DFT results

compound  space group  theory  volume by a learned potential, on a structure that it relaxed and DFT didn't [Å³ per atom]  formation energy by a learned potential, on a structure that it relaxed and DFT didn't [eV per atom]  energy above rivals by a learned potential, on a structure that it relaxed and DFT didn't [meV per atom]
BaCu9P2  I4/mmm  a learned potential, on a structure that the potential relaxed and DFT didn't  14.65  -0.234  33
Nb₂LaKO₇  Cmc2₁  a learned potential, on a structure that the potential relaxed and DFT didn't  13.26  -3.094  42
WMgLi₄N₄  Pmmn  a learned potential, on a structure that the potential relaxed and DFT didn't  11.02  -0.832  23
BeWB  P6̄m2  a learned potential, on a structure that the potential relaxed and DFT didn't  9.20  -0.262  34
Be₃Ni₃Si₄  Im3̄m  a learned potential, on a structure that the potential relaxed and DFT didn't  11.79  -0.137  206
KRuHgAs  P4/nmm  a learned potential, on a structure that the potential relaxed and DFT didn't  25.09  -0.318  26
Mg₂Ho₃C₂N₂  R3̄m  a learned potential, on a structure that the potential relaxed and DFT didn't  14.26  -0.793  183
Cu₂₂Li₁₄Na₄Sb₅  P3̄m1  a learned potential, on a structure that the potential relaxed and DFT didn't  15.90  -0.271  53
Li4In2H  Cmmm  a learned potential, on a structure that the potential relaxed and DFT didn't  15.53  -0.322  57
Zr₂SeS₂  P3̄m1  a learned potential, on a structure that the potential relaxed and DFT didn't  21.13  -1.638  120
PdK₂As  Cmcm  a learned potential, on a structure that the potential relaxed and DFT didn't  27.18  -0.424  -10
Sn₄Ag₂Sb₂P  R3̄m  a learned potential, on a structure that the potential relaxed and DFT didn't  24.51  0.077  116